| crystal | symmetry | system | method | remark | result |
|---|---|---|---|---|---|
| a-InGaO (In:Ga = 1:5) | - | O atom (bonded to 3 Ga; 2.83 Å from the defect) at interstitial H (charge -1; as a hydroxyl; nearest metals Ga at 2.2 Å, Ga at 2.3 Å, In at 2.7 Å, Ga at 3.3 Å and Ga at 3.6 Å) | r2SCAN | such values missed their lab check; a learned potential made the glass; the structure isn't a minimum in HSE06; it may ionize in a larger cell; metals trap two of the electrons, and in HSE06 such forms are almost never as stable as charge +1 | ¹⁷O NMR quadrupolar coupling parameter C_Q 6.22 MHz; EFG asymmetry parameter η 0.19 |
| α-Al2O3 | R-3c | Zn on Al's site next to Zr on Al's site, charge -1, spin 1/2, about C1 symmetry, nucleus: O with 3 Al at 1.82 to 1.94 Å and 1 Zr at 2.09 Å, 2.09 Å from the atom with the most spin | HSE06 | - | ¹⁷O isotropic hyperfine coupling constant 1.58 MHz; electron–nuclear dipolar coupling constant T for ¹⁷O (A∥ = A_iso + 2T) -5.08 MHz; ¹⁷O CQ -2.70 MHz; EFG asymmetry parameter η 0.85; Voronoi spin population of the atom 0.061 electrons; atomic p spin population ρp (PAW sphere) 0.012 electrons |